DFT results

DFT (PBEsol) predicts that SnSr2Te3 (Immm) (remark: doubtful) has an average high-frequency dielectric constant of 11.15 and a polarization-averaged long-wavelength refractive index of 3.340.

DFT (r2SCAN) gives Zn5S2SeTe2 (Cm) an average high-frequency dielectric constant of 6.711 and a polarization-averaged long-wavelength refractive index of 2.591.

r2SCAN+D3(BJ) predicts that Ca4Si2Se7S (Pm) has an average high-frequency dielectric constant of 5.364 and a polarization-averaged long-wavelength refractive index of 2.316.

DFT (PBEsol) predicts that Si9Ge3N16 (P1) has an average high-frequency dielectric constant of 4.529 and a polarization-averaged long-wavelength refractive index of 2.128.

DFT (PBEsol) gives LaSbO4 (Cmmm) (remark: doubtful) an average high-frequency dielectric constant of 4.428 and a polarization-averaged long-wavelength refractive index of 2.104.

DFT (PBEsol) gives SrLiAs (P-6m2) (remark: doubtful) an average high-frequency dielectric constant of 9.673 and a polarization-averaged long-wavelength refractive index of 3.110.

DFT (PBEsol) predicts that SiO2 (P21/c) (-0.8% biaxial strain in the (001) plane) has an average high-frequency dielectric constant of 2.276 and a polarization-averaged long-wavelength refractive index of 1.509. Experimentally, unstrained SiO2 (amorphous) has an electronic permittivity of 2.15 (high-frequency dielectric constant) and a refractive index of 1.46 (glass).

DFT (PBEsol) gives CaBa3Te4 (Cmmm) (-2% biaxial strain in the (001) plane) (remark: doubtful) an average high-frequency dielectric constant of 6.616 and a polarization-averaged long-wavelength refractive index of 2.572.